compound & space group & case & method & remark & energy of formation [eV] \\
\hline
Y$_3$PtAl$_3$Si$_2$ & P$\bar{6}$2m & neutral Y vacancy defect (VY), 27-atom cell, from the pure elements & HSE06 & doubtful: it includes the strain energy of another functional's geometry & 2.90 \\
ordered In$_{0.125}$Ga$_{0.625}$Al$_{0.25}$N & P$\bar{4}$2m & neutral interstitial In (In$_{i}$), 32-atom cell, from the pure elements & PBEsol & - & 9.44 \\
RuPt & R$\bar{3}$m & neutral Pt antisite on the Ru site (PtRu), 32-atom cell, Pt-rich & r2SCAN & - & -0.15 \\
Ca$_6$LaTe$_8$ & I4/mmm & neutral interstitial La (La$_{i}$), 30-atom cell, from the pure elements & r2SCAN & - & -5.10 \\